## NH₄Se₂Br₃ in C2, No. 5
r²SCAN+D4 results
E_form: -0.36 eV/atom